DFT results

r2SCAN meta-GGA predicts that rutile TiO2 (P42/mnm) has a distance to the next valence band of 0.48 eV. r2SCAN meta-GGA predicts that Tl3NbO4 (Imm2) has a distance to the next valence band of 0.92 eV. r²SCAN+rVV10 gives BaYCuTe3 (P2_1/m, No. 11) a distance to the next valence band of 0.10 eV. r2SCAN meta-GGA predicts that Na3NpO4(O2) (P21/c) has a distance to the next valence band of 0.00 eV. r²SCAN+rVV10 predicts that C12H12Cl4N2Pt (P-1, No. 2) has a distance to the next valence band of 0.03 eV. r²SCAN+rVV10 gives C18H18OSi (P2_1, No. 4) a distance to the next valence band of 0.00 eV. r²SCAN+rVV10 gives Ba3PbTe4 (Pmmm, No. 47) a distance to the next valence band of 0.00 eV. r²SCAN+rVV10 gives Ga2ZrI6 (R-3, No. 148) a distance to the next valence band of 0.88 eV. r²SCAN+rVV10 predicts that C4H12N6O3 (P-1, No. 2) has a distance to the next valence band of 0.09 eV. r2SCAN meta-GGA gives TlZnP3O9 (Pbcm, No. 57) a distance to the next valence band of 0.00 eV. r²SCAN+rVV10 gives Ba2PmPaS6 (P2_1/c, No. 14) a distance to the next valence band of 0.00 eV. r2SCAN meta-GGA predicts that Ba3MgGe2 (Ibam) has a distance to the next valence band of 0.10 eV. r2SCAN meta-GGA predicts that Tl2CaHgF6 (P-1, No. 2) has a distance to the next valence band of 0.06 eV. r²SCAN+rVV10 predicts that K6WP4 (P6_3mc, No. 186) has a distance to the next valence band of 0.00 eV. r2SCAN meta-GGA predicts that ScTaPd2Sn2 (Pmn21) has a distance to the next valence band of 0.00 eV. r2SCAN meta-GGA predicts that BWO (Bi2WO6) (Cmc2_1, No. 36) has a distance to the next valence band of 0.00 eV. r²SCAN+rVV10 predicts that C8H4Br6 (P21/c) has a distance to the next valence band of 0.00 eV. r2SCAN meta-GGA predicts that Na3Y2InO6 (C2/m) has a distance to the next valence band of 0.01 eV. r²SCAN+rVV10 gives C6H7ClO3 (Pnma) a distance to the next valence band of 0.00 eV. r²SCAN+rVV10 gives Cu2MgSnTe4 (Pmn2_1, No. 31) a distance to the next valence band of 0.00 eV. r²SCAN+rVV10 gives C7H7N3O (P2_1/c, No. 14) a distance to the next valence band of 0.00 eV. r²SCAN+rVV10 gives C13H14N2O (P-1, No. 2) a distance to the next valence band of 0.11 eV. r²SCAN+rVV10 gives strontium iodide (SrI2) (Pnma, No. 62) a distance to the next valence band of 0.00 eV. r²SCAN+rVV10 predicts that Cs6ZnS4 (P63mc) has a distance to the next valence band of 0.04 eV. r²SCAN+rVV10 gives C18H16N6 (P2_1/c, No. 14) a distance to the next valence band of 0.00 eV. r²SCAN+rVV10 gives C14H11NO2 (P-1) a distance to the next valence band of 0.01 eV. r2SCAN meta-GGA gives Ba2SrSi6O12N2 (P-3, No. 147) a distance to the next valence band of 0.01 eV. r2SCAN meta-GGA predicts that monazite-type yttrium orthophosphate has a distance to the next valence band of 0.00 eV. r²SCAN+rVV10 predicts that PbAtF (P4/nmm) has a distance to the next valence band of 0.28 eV. r2SCAN meta-GGA gives CsLiSi2O5 (P2_1, No. 4) a distance to the next valence band of 0.03 eV. r2SCAN meta-GGA gives cadmium orthophosphate (Cd3(PO4)2) (P2_1/c, No. 14) a distance to the next valence band of 0.19 eV. r²SCAN+rVV10 predicts that CsSbH2Cl8 (P-1, No. 2) has a distance to the next valence band of 0.04 eV.